Calculated properties

According to optB86b-vdW, 4L-WSe2 (AbA/BcB/CaC/BcB) (sites lettered from the bottom, anions in capitals) (remark: not checked against measurements) has an in-plane lattice parameter a constrained to the monolayer value of 3.297 Å, an interlayer binding energy per van der Waals gap of 24.80 meV Å⁻², an electrostatic potential offset between vacuum plateaus (top minus bottom) of -50.7 mV and an out-of-plane dipole moment per unit area P_2D (positive upward) of -0.449 pC/m. At the ωB97M-V//r2SCAN+rVV10 level, the reaction H2O(g) → OH* + H* (dissociative adsorption; OH goes to the Si atom and H to the C atom) at two bonded surface atoms (bare Si and bare C) on otherwise H-covered 4H-SiC(11-20) (1.07 nm² cell) (remark: not checked against measurements) shows an adsorption energy prior to reaction, negative for binding of -1.11 eV and an energy of reaction, from isolated reactants to product of -4.08 eV. According to binary-encounter-Bethe (BEB) theory on Hartree-Fock orbitals with an ωB97M-V threshold, gaseous GeI3 (name: triiodogermyl radical) (remark: not checked against measurements) has a total electron-impact ionization cross section at 70 eV of 18.3 Å², a total electron-impact ionization cross section at 100 eV of 16.6 Å², a total electron-impact ionization cross section at 200 eV of 11.9 Å², a total electron-impact ionization cross section at 500 eV of 6.46 Å² and a total electron-impact ionization cross section at 1000 eV of 3.79 Å². At the HSE06 on r2SCAN geometries level, an O atom (bonded to 3 In; to 3 In and 1 Zn without the defect; 3.13 Å from the defect) at interstitial H (charge +1; as a hydroxyl; nearest metals Zn at 2.4 Å, Zn at 2.6 Å, Zn at 2.6 Å, In at 2.7 Å and Zn at 2.8 Å) in a-InZnO (In:Zn = 1:2) (remark: such values missed their lab check; a learned potential made the glass) shows a ¹⁷O quadrupole coupling C_Q (eQV_zz/h) of 3.94 MHz. According to PBEsol on rescaled r2SCAN geometries, Br_i in cubic W (No. 229) (under 1 bar each of HBr and H2, if no compound forms) (remark: not checked against measurements; the small cell strains the interstitial, raising its energy) has a log10 of the bromine solubility (atoms per host atom) at 100 °C of -156.2, a log10 of the bromine solubility (atoms per host atom) at 400 °C of -88.7 and a log10 of the bromine solubility (atoms per host atom) at 800 °C of -57.3. At the r2SCAN+rVV10//rev-vdW-DF2 level, the surface reaction MoO2(C2H5)Cl_ads → MoO2(C2H4)Cl_ads + H_ads on single-crystal Mo(110) (remark: this method puts whole depositions too far uphill) shows a surface reaction energy ΔE, each adsorbate in its own cell of -0.77 eV. According to r2SCAN+rVV10, Mo(C6H6)2 adsorbed on a full inhibitor layer of acetylacetone (enol) (bound by Hacac + OH* → C5H7O2* + H2O; 3.6 per nm²) on a-Al2O3 (7.2 OH/nm²) (1.11 nm² cell) (remark: one patch of a glass that a learned potential made; the slab has a lower form) has a shortest distance from the molecule's C to an inhibitor's H of 2.62 Å, a h(Mo) of the precursor above the uppermost heavy atom of the unperturbed layer of 2.6 Å and a net Bader charge of the adsorbed molecule of 0.00 e. According to PBE0-D3(BJ), the gas-phase reaction BH2N(CH3)2 → BN(CH3)2 + H2 has an abs(ν_imag) at the TS of 814 1/cm, a shortest B-H distance in the transition state (breaking bond) of 1.308 Å, a longest B-H distance in the transition state (breaking bond) of 1.672 Å and a forming H–H bond length in the transition state of 0.926 Å. According to PBE0-D3(BJ)//ωB97X-D3(BJ), TaBr5 + CH3OH → Ta(CH3O)Br4 + HBr (gas-phase protonolysis) (remark: the same calculation in ωB97M-V missed its lab check on transition metals' reaction enthalpies) has a H(products) − H(reactants) at 298 K of -35.2 kJ mol⁻¹. According to r2SCAN+rVV10, AlMe2Cl adsorbed on bare Si(100), with buckled dimers (p(2×2)) (coverage 0.85 per nm², intact) (remark: partly dissociated, with a bond stretched by over 18%; at best metastable, as a reacted form is lower in r2SCAN+rVV10) has a net Bader charge of the adsorbate of -0.05 e and a change in vacuum level on adsorption of -0.12 eV. At the hybrid DFT (HSE06) level, Ti on Ga's site with added H near the interface of amorphous HfO2 on amorphous InGa3Zn2O8 (3.0 Å into the amorphous InGa3Zn2O8 from interface 1) (remark: one site in one model; includes a wider rearrangement of the stack; not checked against measurements) shows a binding energy (positive if bound) relative to interstitial H 4.9 Å into the amorphous InGa3Zn2O8, Fermi level at the VBM of amorphous InGa3Zn2O8 of 0.01 eV, a H binding energy relative to interstitial H 4.9 Å into a-InGa3Zn2O8, positive if bound, EF at midgap of a-InGa3Zn2O8 of 0.01 eV and an E_bind (> 0 if bound) relative to interstitial H 4.9 Å into amorphous InGa3Zn2O8, EF at CBM (a-InGa3Zn2O8) of 0.01 eV. According to scalar-relativistic CCSD(T), a neutral K atom interacting with a neutral Sr atom in vacuum (lowest electronic state found, relative to the separate atoms) (remark: not checked against measurements) has a potential energy of interaction with the atoms 1.5 Å apart of 27.86 eV, a potential energy of interaction with the atoms 1.6 Å apart of 20.73 eV, a potential energy of interaction with the atoms 1.8 Å apart of 11.87 eV, a potential energy of interaction with the atoms 2 Å apart of 6.894 eV, a potential energy of interaction with the atoms 2.2 Å apart of 4.440 eV and a potential energy of interaction with the atoms 2.4 Å apart of 2.996 eV. According to ωB97M-V/C-PCM//B3LYP-D4, the aqueous cleavage of the Ge-O bond of GeF3-OSiH3 (a cluster model of SiGe's oxide) by HF with H3O⁺ (3 further explicit waters, etchant at 1 mol/L, its parts already together, associative path) (remark: this method missed its lab check) has a Gibbs energy change ΔG for forming the prereaction complex from the separated reactants at 25 °C of 54.8 kJ mol⁻¹, a Gibbs free energy of the first intermediate (adduct) relative to the separated reactants at 25 °C of 23.5 kJ mol⁻¹, a Gibbs energy change from the separated reactants to transition state 2 (formation of the Ge–O bond accompanied by hydrogen transfer) at 25 °C of 23.0 kJ mol⁻¹, a relative free energy at 25 °C of the adduct formed as the second intermediate, with the sum of the isolated reactants set to zero of 1.9 kJ mol⁻¹, a Gibbs free energy of the third intermediate (adduct) relative to the separated reactants at 25 °C of -6.5 kJ mol⁻¹ and a ΔG(separated reactants → product complex) at 25 °C of 12.8 kJ mol⁻¹. According to ωB97M-V//ωB97X-D3(BJ), gaseous Al2Cl6 (name: aluminium trichloride dimer) has a Cl 3p character of the vertically ionized orbital of 99 % and an RMS radius of the orbital vacated by vertical ionization of 3.2 Å. At the rev-vdW-DF2 level, the band of the antisymmetric deformation of CH3 bonded to C (mixed with the antisymmetric deformation of CH3 bonded to N; scissor of CH2 bonded to C and N; 7 modes per cell) at the reacting site after the step N-H* + Hf(NEtMe)4 → N-Hf(NEtMe)3* + HNEtMe on β-Si3N4(0001) with NH2 and NH coverages of 6.0 and 6.0 nm⁻² (1.5 nm² cell) (remark: not checked against measurements; the product may have lower forms) shows a per-cell infrared absorption intensity for light polarized normal to the surface of 14 km/mol. At the HSE06 on r2SCAN geometries level, a Zn atom (neighbours O at 1.86, 1.93, 2.00 and 2.06 Å; nearest metal In at 2.93 Å; 4.37 Å from the defect) at interstitial H (charge 0; as H on metal; nearest metals Zn at 1.7 Å, Zn at 1.7 Å, In at 2.8 Å, Zn at 3.0 Å and In at 3.0 Å) in a-InZnO (In:Zn = 1:5) (remark: a learned potential made the glass; the structure isn't a minimum in HSE06; the isotropic part lacks core polarization; this form is never the stable one in HSE06) shows a ⁶⁷Zn isotropic hyperfine parameter A_iso of -58.2 MHz, a ⁶⁷Zn hyperfine coupling Axx (smallest-magnitude principal value) of -50.0 MHz, a principal ⁶⁷Zn HFCC (middle in magnitude) of -54.6 MHz and a principal ⁶⁷Zn hyperfine coupling constant of largest magnitude of -70.2 MHz. At the optB88-vdW//rev-vdW-DF2 level, CH3O on Al3Sc(111) with mixed Al/Sc termination (1.16 nm² cell) (remark: not checked against measurements) shows an adsorbate formation energy, averaged over all adsorbates at 0.9/nm², with respect to CH4(g), H2O(g) and H2(g) of -0.71 eV, an adsorbate formation energy, averaged over all adsorbates at 3.4/nm², with respect to CH4(g), H2O(g) and H2(g) of -0.62 eV, an adsorbate formation energy, averaged over all adsorbates at 5.2/nm², with respect to CH4(g), H2O(g) and H2(g) of -0.57 eV, an adsorbate formation energy, averaged over all adsorbates at 6.9/nm², with respect to CH4(g), H2O(g) and H2(g) of -0.49 eV, an adsorbate formation energy, averaged over all adsorbates at 8.6/nm², with respect to CH4(g), H2O(g) and H2(g) of -0.39 eV and an adsorbate formation energy, averaged over all adsorbates at 10.3/nm², with respect to CH4(g), H2O(g) and H2(g) of -0.25 eV. According to r2SCAN+rVV10 on r2SCAN geometries, Mg_i in Si-rich a-SiN:H with 13 at.% H (mean over cells' lowest sites) (remark: not checked against measurements; the glass is a bond-switching model) has an ε(2+/0) − Ev of 0.80 eV. At the r2SCAN+rVV10//rev-vdW-DF2 level, the reaction CH3NH* → CH3N* + H* on Si-terminated ZrSi2(021) (axes c < a < b) (remark: not checked against measurements) shows a surface reaction energy ΔE, each adsorbate in its own cell of -0.05 eV. At the r2SCAN ΔSCF on r2SCAN+rVV10 geometries level, a C atom (bonded to 2 H and 2 C; one of 2 alike) of intact adsorbed trimethyl(pyrrolidino)silane on SiO2 (amorphous, dried, strained and exposed Si, free OH: 1.4/nm²) (coverage 0.69 per nm²) (remark: its lab check passed, but had no case like this; one small patch, and a learned potential made the glass; the surface is metastable, as it has a lower form) shows a binding energy Eb of the carbon 1s level with respect to the vacuum level of the surface without adsorbates (calibrated to one measured line) of 290.74 eV. According to r2SCAN with semicore states, an O atom (bonded to 1 In and 2 Zn at 1.87 to 2.04 Å) in InGaZnO4 in the amorphous state (defect-free, quenched sample 7) (remark: such values missed their lab check; a learned potential made the glass; the sign means little, as η is near 1) has a ¹⁷O quadrupole coupling C_Q (eQV_zz/h) of -3.14 MHz. At the DD-RSH-CAM + a hydrogenic model with r2SCAN's band mass level, interstitial Zn in In4AsP3 (P-43m) (an ordered alloy) (remark: a lower state may be missing; this method missed its lab check) shows an ε(2+/+) − Ev of 1.15 eV and an Ec − ε(2+/+) of 0.03 eV. According to r2SCAN+rVV10, a shorted metal-ferroelectric-metal structure of Pca2_1 Hf0.5Zr0.5O2(001) with Mo(110) as top and bottom electrodes (8 cation planes thick, ordered alloy, bcc Mo strained to fit the film, abrupt single-domain model, polarization counted from cubic fluorite, with 1/2 F added for each outermost cation at its top interface, polarized toward the top interface) (remark: not checked against measurements) has an out-of-plane zero-field polarization of the structure at the film center, relative to cubic fluorite of 56.8 μC/cm², an electric displacement at the centre of the film of 57.0 μC/cm², a through-thickness strain in the middle of the film relative to bulk strained to the same in-plane lattice of -0.1 % and a mean out-of-plane polar cation–anion displacement δz in the bulk crystal of 0.29 Å. At the LAK on r2SCAN geometries level, an O atom (bonded to 1 Ga and 3 Zn; 3.55 Å from the defect) at an O vacancy (charge 0; the missing O was bonded to 1 Ga and 3 Zn; nearest metals Zn at 1.5 Å, Ga at 1.7 Å, Zn at 1.8 Å, Zn at 2.5 Å and Ga at 3.3 Å) in a-GaZnO (Ga:Zn = 1:1) (remark: such values missed their lab check; a learned potential made the glass; the sign means little, as η is near 1) shows a ¹⁷O quadrupole coupling C_Q (eQV_zz/h) of -1.77 MHz. According to r2SCAN with semicore states, a Zn atom (bonded to 4 O at 1.88 to 2.07 Å) in amorphous Ga-Zn oxide (Ga:Zn = 1:5) (defect-free, quenched sample 2) (remark: such values missed their lab check; a learned potential made the glass) has a ⁶⁷Zn quadrupole coupling constant (C_Q) of -16.4 MHz. At the r2SCAN+rVV10 level, O3/Ta(110), clean surface (coverage 0.81 per nm², reacted: split into 3 × O (on Ta), 2 O-O bonds opened) shows a shortest interfacial O-Ta bond, adsorbate O to substrate Ta of 2.01 Å. At the r2SCAN-D4//ωB97X-D3(BJ) level, the gas-phase dissociation Co(MeCp)(CO)2 → Co(MeCp)(CO) + CO (remark: not checked against measurements; the double hybrid and the other functionals disagree) shows an energy required to break the bond at T = 0 K of 2.01 eV. At the DFT (PBEsol) level, the bcc Mo(110)/melt-quenched TaN/bcc Mo(110) junction with a TaN thickness of about 20 Å (the lowest in energy of 3 small samples, listed from the bottom up, close-packed rows parallel) (remark: the same calculation in r2SCAN missed its lab check; a learned potential made the glass) shows a W_sep (rigid) at the weakest rigid cut of 4.40 J/m², a relaxed work of separation at the weakest unrelaxed cut of 3.33 J/m², a rigid W_sep between the lower Mo and the TaN of 5.51 J/m² and an unrelaxed work of separation of the TaN/upper Mo interface of 6.20 J/m². According to transition-state theory on r2SCAN+rVV10, the reaction O-H* + Ru(tmm)(CO)3 → O-Ru(CO)3(tmm·H)* (Ru(tmm)(CO)3 = tricarbonyl(trimethylenemethane)ruthenium) at a full inhibitor layer of bis(dimethylamino)dimethylsilane (bound by SiMe2(NMe2)2 + H* → SiC4H12N* + C2H7N; 1.7 per nm²), less one molecule per cell, on amorphous HfO2 with 6.7 OH per nm² (1.19 nm² cell, gas at 10 Pa) (remark: not checked against measurements; one patch of a glass that a learned potential made; the product can fall back, so it assumes a further step that takes 1 s; with estimated vibrations) has a log10 of the site-normalised net rate (s⁻¹) at 150 °C, parallel reactions not considered of -10.0, a log10 of the site-normalised net rate (s⁻¹) at 250 °C, parallel reactions not considered of -10.4 and a log10 of the site-normalised net rate (s⁻¹) at 350 °C, parallel reactions not considered of -11.1. At the DFT (r2SCAN) level, a Si DB backed by three Si atoms near the Si(001)/HfSiO4 interface (0.6 Å into the Si from interface 1, the upper (001) face of Si against HfSiO4, total charge 0, reaction: Si• + HF → Si-F + H) (remark: one path at one site in one model; the released atom ends up bonded, not free; not checked against measurements) shows a ΔE = E_final − E_initial of 0.75 eV. At the HISS level, a regular As-As bond with added H near the interface of Al2O3 on As-terminated In0.5Ga0.5As(001) (1.2 Å into the In0.5Ga0.5As from interface 1, the upper As-terminated (001) face of In0.5Ga0.5As against Al2O3) (remark: one site in one model; shallow levels aren't counted; includes a wider rearrangement of the stack) shows a thermodynamically stable charge state for all Fermi levels in the In0.5Ga0.5As gap of 1 e. According to HSE06 on r2SCAN+rVV10 geometries, charge-compensated Gd/Ga co-doped polar orthorhombic Hf0.5Zr0.5O2 (Pca2_1) with Gd on 3.12% and Ga on 3.12% of cation sites and vacancies on 1.56% of O sites (stress-free, one quasi-random Hf15Zr15GdGaO63 cell) (remark: not checked against measurements; 4f levels left out) has a calculated Eg (counting any defect levels) of 5.10 eV.